gaseous S(NEtMe)2⁺, doublet, cation of: bis(ethylmethylamido)sulfur / ωB97X-D3(BJ) / Hirshfeld charge on the S atom 0.33 e / least positive Hirshfeld charge on one ethylmethylamido ligand 0.23 e / most positive Hirshfeld charge on one ethylmethylamido ligand 0.44 e / Hirshfeld spin population on the S atom 0.39 / lowest Hirshfeld spin population on one ethylmethylamido ligand 0.06 / highest Hirshfeld spin population on one ethylmethylamido ligand 0.55